Calculated properties

A Hf atom (bonded to 4 I, and to 3 Co of the surface) of intact adsorbed HfI4 on adsorbate-free Co (0001) facet (surface coverage 1.19 nm⁻²) was studied in r²SCAN+rVV10, where its shortest Hf–I bond length equals 2.93 angstrom, its d$_{max}$(Hf–I) equals 3.05 angstrom, its minimum adsorbate–substrate bond length d(Hf–Co) equals 2.31 angstrom, its longest Hf–Co(surf) bond length equals 2.75 angstrom and its z − z(top heavy atom of the adsorbate-free surface) equals 2.0 angstrom.
Within RPBE//rev-vdW-DF2, the reaction SiH3Cl* → SiH3* + Cl* on Si-terminated CoSi2(111) precovered with 4.0 (Cp) per nm² (1.49 nm² cell) (remark: the layer has a lower arrangement that the search missed; a structure isn't fully relaxed; a lower path, on which other bonds change too, may exist; the barrier may be too low, as DFT didn't follow the whole path) is found to have a TS energy vs. gas-phase reactant of 2.29 eV.
the solution-phase exchange [SiO(OH)$_3$]⁻ + C$_6$H$_6$O ⇄ [SiO(C$_6$H$_5$O)(OH)$_2$]⁻ + H$_2$O (solvent: water) (ligand, in any protonation state: phenolate) was studied in ωB97M-V/SMD//B3LYP-D4 with 12 explicit outer waters (remark: not checked against measurements, and ωB97M-V/SMD's mean absolute error on binding constants is 2.5 log units), where its logarithmic equilibrium constant log K at 25 °C equals -1.6 and its Δ$_r$G° at 25 °C equals 9.1 kJ mol⁻¹.
H$_2$(ads) → 2 H(ads) on Al-terminated Al$_3$Ti(110), I precoverage 8.6 nm⁻² (simulation cell of 1.4 nm² in the surface plane) was studied in optB88-vdW//rev-vdW-DF2 (remark: the same calculation in rev-vdW-DF2 missed its lab check on clean surfaces' barriers; the layer has a lower arrangement that the search missed; the surface itself rearranges; counts from the reactant's rearranged layer; the top may be too high, as its layer is in a higher form than the reactant's; the search may have missed a lower arrangement of the layer; may include a further rebuilding of the surface; a lower path may have been missed; DFT didn't follow the whole path), where its TS energy vs. gas-phase reactant equals 1.32 eV.
Within rev-vdW-DF2, the reaction MoCl5* → MoCl4* + Cl* on Mo(321) precovered with 7.2 CO per nm² (1.11 nm² cell) (remark: this method missed its lab check on clean surfaces' barriers; the layer rearranges into a higher form than its reference, and a lower one may exist; any barrier to entering the layer is left out) is found to have a TS energy vs. gas-phase reactant of -4.25 eV.
the fragmentation of adsorbed Mo(C$_6$H$_6$)$_2$ into Mo(C$_6$H$_6$) and C$_6$H$_6$ adspecies on Si-terminated Mo$_5$Si$_3$(110) was studied in harmonic transition-state theory on optB88-vdW//rev-vdW-DF2 (remark: the same calculation in rev-vdW-DF2 missed its lab check on barriers; the path may rise further; only an estimate, as no saddle converged), where its 200 °C forward rate constant, log10(k/s⁻¹) equals -9.7, its 300 °C forward rate constant, log10(k/s⁻¹) equals -5.6, its 400 °C forward rate constant, log10(k/s⁻¹) equals -2.8, its base-10 logarithm of the per-site reverse rate constant in s⁻¹ at 300 °C and unit coverages equals -22.4 and its log10 of the fraction of gas-phase collisions with the surface that lead to reaction at 300 °C equals -12.0.
Within LC-ωPBE-D3(BJ)/SMD//B3LYP-D4, H$_3$PO$_4$-assisted hydrolysis of the Si–O bond in the SiO$_2$ cluster model Si(OSiH$_3$)(OH)$_2$-OH in aqueous solution (plus 3 explicit H2O, etchant conc. 1 M, proceeding associatively) (remark: this method missed its lab check) is found to have a Gibbs free energy of the reactant complex relative to the separated reactants at 25 °C of 17.5 kJ mol⁻¹, a G$_{rel}$ of the intermediate (adduct, 25 °C, separated reactants as reference) of 77.0 kJ mol⁻¹ and a Gibbs free energy of the product complex relative to the separated reactants at 25 °C of 21.0 kJ mol⁻¹.
Rhenium replacing aluminum (ReAl) in wurtzite aluminium nitride in No. 186 (charge +2, spin 1, about C3v symmetry, nucleus: Re with 4 N at 1.91 to 1.97 Å, part of the defect and with the most spin) was studied in r²SCAN on HSE06 geometries, where its site spin magnetisation (Voronoi-cell integration) equals 1.355 electrons.
Within LAK on r²SCAN geometries, an O atom (bonded to 2 In and 2 Ga; 2.74 Å from the defect) at interstitial H (charge -1; as H on metal; nearest metals In at 1.8 Å, Ga at 2.3 Å, Ga at 2.5 Å, In at 3.0 Å and In at 3.1 Å) in amorphous In-Ga-O with In:Ga = 1:2 (remark: such values missed their lab check; a learned potential made the glass; usually not the lowest form at this charge) is found to have a nuclear quadrupole coupling constant C_Q of ¹⁷O of 1.95 MHz.
Within r²SCAN, cubic ZnS (F-43m) with Br on 6.25% of the S sites (1.6×10²¹ cm⁻³) (periodic array of neutral dopants, at the undoped r2SCAN lattice, no spin-orbit coupling) (remark: not checked against measurements) is found to have an E$_V$(doped) − E$_V$(undoped) with the host cores aligned of -0.090 eV, a fraction of spectral weight preserved at the valence band edge of 95 %, a VBM weight on Br of 2.1 %, a change in CBM energy due to doping, with the host atom cores as reference of -0.099 eV, a fraction of spectral weight preserved at the conduction band edge of 97 % and a CBM weight on Br of 1.7 %.
free-standing monolayer 1H-MoS$_2$ at 6% biaxial tension with two S vacancies, one in each face and as close as possible, plus one adsorbed Cr atom was studied in HSE06+rVV10 on r²SCAN+rVV10 geometries (remark: the same calculation in r2SCAN+rVV10 missed its lab check), where its binding energy at the most stable site, relative to the free atom (positive = bound) equals 3.85 eV, its penetration transition-state energy vs. free atom equals -3.21 eV, its energy of the lowest-energy site referenced to the adatom on the pristine sheet equals -1.54 eV and its E$_{TS}$ for penetration vs. adatom on the pristine sheet equals -0.90 eV.
A Cl atom (in AlCl; bonded to Al) of reacted AlCl3 (split into AlCl (on N) and 2 × Cl (on Si)) on bare β-Si3N4(10-10) (coverage 0.76 per nm²) was studied in PBEsol ΔSCF on r²SCAN+rVV10 geometries (remark: not checked against measurements; other products may be lower), where its Cl 2p3/2 XPS chemical shift referenced to the Cl atom bonded to Al in the free AlCl$_3$ molecule equals -1.33 eV.
Within LAK on r²SCAN geometries, an O atom (neighbours Ga at 1.91 Å (which has 5 O), Zn at 2.01 Å (4 O), In at 2.18 Å (6 O); 2.69 Å from the defect) at an O vacancy with one H 2.7 Å away (charge 0; as H on metal; the missing O was bonded to 1 In, 1 Ga and 1 Zn; the metals nearest to the vacant site are In at 2.0 Å, Zn at 2.1 Å, Zn at 2.3 Å, Zn at 3.1 Å and In at 3.2 Å) in a-InGaZnO$_4$ (remark: a learned potential made the glass; the structure isn't a minimum in HSE06; it may ionize in a larger cell; this form is never the stable one in HSE06) is found to have a local s spin magnetization inside the PAW sphere of 0.010 electrons and a p-orbital spin population in the atom's PAW sphere of 0.045 electrons.
Within HSE06 on r²SCAN geometries, a Ga atom (bonded to 4 O; 3.26 Å from the defect) at an O vacancy (charge +2; the missing O was bonded to 2 In and 1 Ga; nearest metals In at 2.3 Å, Ga at 2.7 Å, In at 2.8 Å, Ga at 3.1 Å and Ga at 3.3 Å) in amorphous In-Ga-Zn-O (In:Ga:Zn = 1:4:1) (remark: such values missed their lab check; a learned potential made the glass) is found to have a ⁷¹Ga NMR quadrupolar coupling parameter C_Q of 18.8 MHz.
Bromine trapped by the hafnium vacancy in cubic hafnium(III) nitride in No. 225 (Br coordination: 6 N + 4 Hf) was studied in r²SCAN, where its q$_{Bader}$(Br) equals -0.61 e and its V$_{Bader}$(Br) equals 17.8 Å^3.
Within r²SCAN-D4//ωB97X-D3(BJ), the gas-phase dissociation Pd(OH)(dmap) → Pd(OH) + dmap (dmap: 1-dimethylamino-2-propoxo) (remark: not checked against measurements) is found to have a dissociation energy at 0 K of 3.16 eV.